Calculated properties

one Ti atom on free-standing graphene with a divacancy whose 4 rim atoms are replaced by N and O in turn
functional: r2SCAN+rVV10
remark: this method missed its lab check
binding strength at the deepest site, measured from the isolated atom (positive if bound): 5.13 eV
ETS − E_free atom for penetration through the sheet: -4.68 eV
energy at the most stable site relative to bulk Ti: -0.25 eV
E_f of the penetration transition state (μ_Ti = bulk Ti): 0.19 eV
ΔE_min (ref. adatom on pristine sheet): -3.63 eV
transition-state energy for passing through the sheet, relative to an adatom on the pristine sheet: -3.18 eV

Rh single atom + V_S(top) + V_S(bottom), nearest pair, in free-standing 1T-SnS2 monolayer
functional: HSE06+rVV10 on r2SCAN+rVV10 geometries
remark: the same calculation in r2SCAN+rVV10 missed its lab check
binding strength at the deepest site, measured from the isolated atom (positive if bound): 5.79 eV
ETS − E_free atom for penetration through the sheet: -3.51 eV
ΔE_min (ref. adatom on pristine sheet): -1.60 eV
transition-state energy for passing through the sheet, relative to an adatom on the pristine sheet: 0.68 eV

Cu in No. 225, interstitial O paired with Mg substituting for Cu, supercell of 108 sites, pair distance 4.07 Å, 1 shared host neighbour, O with 6 neighbouring Cu
functional: PBEsol on rescaled r2SCAN geometries
remark: not checked against measurements
Eb (positive if bound): 0.016 eV

one In atom on free-standing pristine monolayer 1T-HfS2
functional: r2SCAN+rVV10
remark: this method missed its lab check
binding strength at the deepest site, measured from the isolated atom (positive if bound): 2.23 eV
energy at the most stable site relative to bulk In: 0.41 eV

one Cr atom on free-standing monolayer 1H-WS2 with two neighbouring empty S columns
functional: r2SCAN+rVV10
remark: this method missed its lab check
binding strength at the deepest site, measured from the isolated atom (positive if bound): 2.89 eV
energy at the most stable site relative to bulk Cr: 0.86 eV
ΔE_min (ref. adatom on pristine sheet): -1.85 eV

one F atom on free-standing graphene with a six-atom hole (one ring) whose 6 rim atoms each carry one H
functional: HSE06-D3(BJ) on r2SCAN+rVV10 geometries
remark: barely checked against measurements
energy released on binding the free atom at its most stable site: 2.46 eV
energy relative to ½ F2 (at its deepest site): -1.71 eV

one W atom on free-standing monolayer h-BN with a four-atom hole (one N and its three neighbours) whose 6 rim atoms are replaced by O
functional: HSE06+rVV10 on r2SCAN+rVV10 geometries
remark: the same calculation in r2SCAN+rVV10 missed its lab check
binding strength at the deepest site, measured from the isolated atom (positive if bound): 0.35 eV
ETS − E_free atom for penetration through the sheet: 0.97 eV
ΔE_min (ref. adatom on pristine sheet): -0.02 eV
transition-state energy for passing through the sheet, relative to an adatom on the pristine sheet: 1.29 eV

lone Ni atom on free-standing graphene with a V3 trivacancy
functional: RPBE on r2SCAN+rVV10 geometries
remark: the same calculation in r2SCAN+rVV10 missed its lab check
binding strength at the deepest site, measured from the isolated atom (positive if bound): 5.74 eV
ΔE_min (ref. adatom on pristine sheet): -4.99 eV